First-principles data

compound; system; functional; remark; result
amorphous SiO2 with 4.1 OH per 100 Å² of surface; "reaction Ru(C6H6)(chd) → Ru(C6H6)* + chd (Ru(C6H6)(chd) = (benzene)(1,3-cyclohexadiene)ruthenium) at a full inhibitor layer of acetic acid (bound by AcOH + OH* → C2H3O2* + H2O; 3.4 per nm²), 1.45 nm² cell, gas at 10 Pa"; transition-state theory on r2SCAN+rVV10; "not checked against measurements; from a constrained structure, not a true saddle; one patch of a glass that a learned potential made; the constraint may raise the top; the products lie above the transition state; the slab has a lower form; with estimated vibrations"; "Arrhenius Ea of the reaction from the adsorbed state at 250 °C 2.87 eV; log₁₀ of the Arrhenius prefactor for the surface reaction starting from the adsorbed state, in s⁻¹, at 250 °C 12.8; log10 of the rate constant from the adsorbed state in s⁻¹ at 250 °C -14.9; log10 of the reactive sticking coefficient at 250 °C -26.9"
InGaZnO4 (amorphous, quench rate = 270 K/ps); "O atom (neighbours Ga at 1.82 Å (which has 4 O), Zn at 1.88 Å (4 O), Zn at 2.14 Å (4 O), In at 2.26 Å (5 O); 2.81 Å from the defect) at an O vacancy holding two H (charge 0; as two H on metals; the missing O was bonded to 2 In and 1 Ga; nearest metals Ga at 1.8 Å, In at 2.3 Å, Zn at 2.8 Å, In at 2.9 Å and Zn at 3.5 Å)"; r2SCAN ΔSCF; "not checked against measurements; a learned potential made the glass; includes a lasting rearrangement of the glass"; core-electron binding energy shift ΔCEBE of O 1s from the O mean in the defect-free film 0.42 eV
reaction Ru(cod)(CO)3* → Ru(CO)3* + cod* on Ru(0001); cod: 1,5-cyclooctadiene; harmonic transition-state theory on optB88-vdW//rev-vdW-DF2; "the same calculation in rev-vdW-DF2 missed its lab check on barriers; a ligand is bound by another atom than usual"; "log10 k_fwd (s⁻¹) at 200 °C -8.1; log10 k_fwd (s⁻¹) at 300 °C -4.1; log10 k_fwd (s⁻¹) at 400 °C -1.2"